Formula & System & Method & Remark & σ_peak (O K-edge absorption, 1st of 4 peaks) [Mb] & O K-edge absorption cross section at the 2nd of 4 peaks [Mb] & Peak absorption cross section σ_peak at the oxygen K edge (3rd peak out of 4) [Mb] & O K-edge absorption cross section at the 4th of 4 peaks [Mb] \\
\hline
a-InGaZnO₄ (low density, 5.24 g/cc) & O atom (neighbours Ga at 1.85 Å (which has 4 O), In at 2.02 Å (5 O), In at 2.08 Å (5 O)), undefected host, quenched structure no. 6, broadening width 1 eV, energies corrected to reproduce the experimental peak in ZnO & LAK with a full core hole on r2SCAN geometries & not checked against measurements; a learned potential made the glass & 0.70 & 0.80 & 0.97 & 0.32 \\